1. Rb$_3$TlNp$_2$S$_6$ [C2/m, monoclinic]: r2SCAN+rVV10 absolute local spin moment on Np including SOC 2.70 Bohr magnetons
2. Cs$_3$Ag$_2$NpBr$_9$ [P$\bar{3}$m1, trigonal]: r2SCAN+U absolute local spin moment on Np including SOC 2.91 Bohr magnetons
3. GdBiCr2O8 [Imm2]: r2SCAN+U absolute local spin moment on Gd including SOC 6.85 Bohr magnetons, absolute local spin moment on Cr including SOC 0.79 Bohr magnetons, net spin moment with SOC 4.99 μB per formula unit
4. FePtO4 [Cmmm]: r2SCAN+U absolute local spin moment on Fe including SOC 3.87 Bohr magnetons, absolute local spin moment on O including SOC 0.15 Bohr magnetons
5. Na$_6$Ni$_3$MnSb$_2$O$_{12}$ [P2, monoclinic]: r2SCAN+U absolute local spin moment on Ni including SOC 1.70 Bohr magnetons, absolute local spin moment on Mn including SOC 4.24 Bohr magnetons, net spin moment with SOC 3.00 μB per formula unit
6. BiMgCrO$_5$ [P2$_1$/c, monoclinic]: r2SCAN+U absolute local spin moment on Cr including SOC 0.79 Bohr magnetons, net spin moment with SOC 0.99 μB per formula unit
7. Hf$_4$TiCu [P4/mmm, tetragonal]: DFT-r2SCAN absolute local spin moment on Ti including SOC 1.12 Bohr magnetons
8. IrCl4F6 [P21/c, No. 14]: r2SCAN+rVV10 absolute local spin moment on Ir including SOC 1.01 Bohr magnetons, absolute local spin moment on F including SOC 0.15 Bohr magnetons, net spin moment with SOC 2.83 μB per formula unit